* Gd-substituted wurtzite Ga0.75Sc0.25N (2.08% cation-site substitution), stress-free, one quasi-random Ga35Sc12GdN48 cell, uniform polarization reversal through the layered hexagonal structure: DFT (PBEsol) (remark: not checked against measurements) switching barrier 240.2 meV per formula unit, energy of the reversed state relative to the start, with the dopants left in place 4.3 meV per formula unit
* a free-standing (110) film of 16 cation layers cut from polar orthorhombic (Pca21) HfO2, polar axis c, bare: r2SCAN+rVV10 (remark: not checked against measurements) surface stress along the cell's 5.04 Å edge (positive if tensile) -2.80 N/m, surface stress perpendicular to the cell's 5.04 Å edge (positive if tensile) 0.65 N/m, magnitude of the shear surface stress along the cell's 5.04 Å edge 0.02 N/m
* near-interface N dangling bond with three Ga back bonds for SiO2 on polar-oriented GaN, 1.1 Å into the GaN from interface 2, the N face, (000-1), of GaN against SiO2: DFT (r2SCAN) (remark: one site in one model; one charge is only metastable; the same calculation in HSE06 failed its lab check on Si and SiC) transition level above valence band of GaN (+1/0) -0.73 eV
* clean Mo(110) surface, H2O adsorbed on a full inhibitor layer of ethanol (bound by EtOH → C2H5O* + ½ H2; 5.9 per nm²), 1.54 nm² cell, gas at 10 Pa: transition-state theory on rev-vdW-DF2//r2SCAN+rVV10 (remark: r2SCAN+rVV10 missed its lab check on layers' densities and losses; includes a rearrangement of the surface; the reference surface relaxed to a lower form) log10 of the equilibrium fractional coverage by the intact molecule, ignoring reactions (250 °C) -7.9
* [Cr(C6H5N3)(H2O)5]³⁺(aq) ⇌ [Cr(C6H5N3)(OH)(H2O)4]²⁺(aq) + H⁺(aq), ligand, in any protonation state: benzotriazole: r2SCAN-D4/SMD//B3LYP-D4 with 12 explicit outer waters (remark: the same calculation in ωB97M-V/SMD missed its lab check; the method's mean absolute error on like measurements is 2.6 log units) pKa at 25 °C 1.2
* a shorted capacitor of wurtzite Al0.67Sc0.33N (0001) between Ru-ended RuAl(001) electrodes, 8 cation planes thick, ordered alloy with zigzag chains of the rarer cation, CsCl-type RuAl strained to fit the film, abrupt single-domain model: PBEsol on r2SCAN+rVV10 geometries (remark: the same calculation in HSE06 missed its lab check; the electrode is strained by up to 5.5%) electron barrier (interface that the polarization points away from) 1.15 eV, electron barrier (interface that the polarization points toward) 0.58 eV, hole barrier (interface that the polarization points away from) 1.52 eV, hole barrier (interface that the polarization points toward) 2.08 eV
* an adlayer of SiH on Si-terminated NbSi2(10-12), 1.53 nm² cell: rev-vdW-DF2 (remark: the surface itself rearranges; at best metastable in rev-vdW-DF2) work function (15.0 per nm²) 4.40 eV, mean Bader charge per adsorbate (15.0 per nm²) -0.09 e
* amorphous SiO2 surface model (OH coverage = 4.1 nm⁻²), band of the Si-O stretch of OH bonded to Si (mixed with the motion of the slab's own bonds; bend of OH bonded to Si; the lower in wavenumber of 2 such; 3 modes per cell) at the reacting site after the step O-H* + HfCl4 → O-HfCl3* + HCl, 1.5 nm² cell: DFT (PBEsol) (remark: not checked against measurements; one small patch, and a learned potential made the glass; the product may have lower forms; rough, from few k-points) infrared intensity (per cell, summed over both in-plane directions) 680 km/mol
* TiCl4 adsorbed on bare anatase TiO2(101), coverage 0.86 per nm², intact: RPA@PBEsol//r2SCAN+rVV10 (remark: not checked against measurements) adsorption energy (negative if bound) -1.41 eV
* pair of neutral Lu and Bi atoms in vacuum, lowest electronic state found, classical scattering by the repulsive part of the potential, by centre-of-mass energy: scalar-relativistic r2SCAN (remark: not checked against measurements) momentum-transfer cross section (at 100 eV) 6.01 Å², momentum-transfer cross section (at 300 eV) 3.89 Å², momentum-transfer cross section (at 1000 eV) 2.27 Å², momentum-transfer cross section (at 3000 eV) 1.32 Å²
* the gas-phase reaction Al(CH3)3 + Si(OH)(NH2)3 → Al(OSi(NH2)3)(CH3)2 + CH4, second reactant: a molecular model of a silanol on nitride; surface modeled: silicon nitride: transition-state theory with Eckart tunneling on ωB97M-V//ωB97X-D3(BJ) (remark: not checked against measurements; overstated, as the saddle lies below the reactants) log10 of the rate constant in cm³ molecule⁻¹ s⁻¹ (100 °C, high-pressure limit) -11.5, log10 of the rate constant in cm³ molecule⁻¹ s⁻¹ (200 °C, high-pressure limit) -12.3, log10 of the rate constant in cm³ molecule⁻¹ s⁻¹ (300 °C, high-pressure limit) -12.8, log10 of the rate constant in cm³ molecule⁻¹ s⁻¹ (400 °C, high-pressure limit) -13.2
* BaF2 bulk phase [Fm-3m], etch reaction BaF2(s) + CH4(g) → BaF(CH3)(g) + HF(g): rev-vdW-DF2//r2SCAN+rVV10 (remark: only r2SCAN+rVV10 has a lab check's verdict) overall reaction energy per atom removed 6.53 eV
* amorphous oxide of In and Ga in the atomic ratio 1:1, O atom (of a hydroxyl; neighbours In at 2.17 Å (which has 5 O), In at 2.34 Å (6 O), In at 2.59 Å (7 O); H at 0.980 Å; 0.98 Å from the defect) at interstitial H (charge +1; as a hydroxyl; nearest metals In at 2.7 Å, In at 2.7 Å, In at 2.9 Å, Ga at 2.9 Å and In at 3.0 Å), 1 eV broadening, energy scale calibrated to ZnO's measured peak: r2SCAN with a full core hole (remark: such values missed their lab check; a learned potential made the glass) onset of the O K-edge absorption (where the cross-section reaches 0.25 Mb) 533.11 eV, centroid of the O K-edge absorption (over 528 to 548 eV) 539.14 eV, peak energy of the O K-edge absorption (1st of 3 peaks) 534.5 eV, peak energy of the O K-edge absorption (2nd of 3 peaks) 537.2 eV, peak energy of the O K-edge absorption (3rd of 3 peaks) 539.3 eV
* the aqueous cleavage of the Si-Si bond of SiH(OH)2-SiH3 (a cluster model of silicon) by OH⁻, 3 further explicit waters, etchant at 1 mol/L, associative path: PBE0-D3(BJ)/SMD//B3LYP-D4 (remark: this method missed its lab check) Gibbs energy of the reactant complex relative to the separated reactants (25 °C) -13.5 kJ/mol, Gibbs energy of the first transition state relative to the separated reactants (Si-O forms and H transfer, 25 °C) 32.6 kJ/mol, Gibbs energy of the first intermediate relative to the separated reactants (adduct, 25 °C) 8.5 kJ/mol, Gibbs energy of the second transition state relative to the separated reactants (Si-Si breaks, 25 °C) 15.8 kJ/mol, Gibbs energy of the second intermediate relative to the separated reactants (with the bond broken and a new group on the center, 25 °C) -24.3 kJ/mol, Gibbs energy of the third transition state relative to the separated reactants (H transfer, 25 °C) -18.7 kJ/mol
* gas-phase dissociative electron attachment e⁻ + TiMeF3 → TiMeF2 + F⁻: ωB97M-V//ωB97X-D3(BJ) (remark: not checked against measurements) thermochemical threshold energy at 0 K 2.56 eV
* isolated Ir adatom at an Al-alloyed B-type step edge on Ir(111) (Al in alternate edge sites): DFT (PBEsol) (remark: the same calculation in r2SCAN+rVV10 missed its lab check on metal adatoms; the adatom is metastable, as it's lower once it enters or rearranges the surface; the added element's arrangement is assumed) adsorption energy at the step's foot, from the free atom (negative if bound) -7.239 eV
* gas-phase dissociative electron attachment e⁻ + BuPO3H2 → CH3CH2CH2CH2P(O)OH + OH⁻, parent molecule: butylphosphonic acid: PBE0-D3(BJ)//ωB97X-D3(BJ) (remark: not checked against measurements) thermochemical threshold energy at 0 K 3.34 eV
* amorphous InGaZnO4 generated with a cooling rate of 3 K/ps, O atom (bonded to 2 Ga and 1 Zn; 3.79 Å from the defect) at an O vacancy holding one H (charge -1; as H on metal; the missing O was bonded to 3 In; nearest metals In at 1.9 Å, In at 1.9 Å, In at 2.0 Å, Zn at 2.9 Å and Ga at 3.5 Å): HSE06 on r2SCAN geometries (remark: such values missed their lab check; a learned potential made the glass; metals trap two of the electrons, and in HSE06 such forms are almost never as stable as charge +1; includes a lasting rearrangement of the glass) quadrupole coupling C_Q of ¹⁷O 3.24 MHz
* W(CO)3⁻ + PH3⁺ ion-pair channel of gas-phase W(CO)3(PH3) under electron impact: B2GP-PLYP-D3(BJ)//ωB97X-D3(BJ) (remark: not checked against measurements) thermochemical threshold energy at 0 K 9.56 eV
* Sn-doped tetragonal ZrO2 (P42/nmc) with 37.5% of the cation sites substituted, stress-free, one quasi-random Zr20Sn12O64 cell: DFT-LDA (remark: not checked against measurements) mean optical permittivity 5.29
* one Ga atom on free-standing monolayer 1H-MoSe2 with one Se vacancy in the upper face, where it lands from below: r2SCAN+rVV10 Bader charge of Ga 0.59 e, Hirshfeld moment of Ga 0.00 μB, net spin moment 1 μB, shortest Ga-Se distance 2.71 Å
* pair of neutral Cr and Hf atoms in vacuum, lowest electronic state found, head-on collision, by centre-of-mass energy: scalar-relativistic ωB97M-V (remark: not checked against measurements) distance of closest approach (at 300 eV) 0.832 Å, distance of closest approach (at 1000 eV) 0.623 Å, distance of closest approach (at 3000 eV) 0.4497 Å
* reaction 8/7 MoSi2(s) + MoCl4(g) → 3/7 Mo5Si3(s) + SiCl4(g): RPBE//rev-vdW-DF2 (remark: this method missed its lab check, putting depositions too far uphill) electronic reaction energy -1.78 eV, reaction free energy with each gas at 1 bar (200 °C) -1.61 eV, reaction free energy with each gas at 1 bar (300 °C) -1.58 eV, reaction free energy with each gas at 1 bar (400 °C) -1.54 eV
* clean GaAs(001)-β2(2×4), reaction PH3(g) → PH2* + H* (dissociative adsorption; PH2 goes to the Ga atom and H to the As atom) at a threefold atom at the trench's edge and the dimer atom that it bears (bare Ga and bare As), 2.55 nm² cell: r2SCAN+rVV10 length of the new P-Ga bond in the product 2.33 Å, length of the new H-As bond in the product 1.51 Å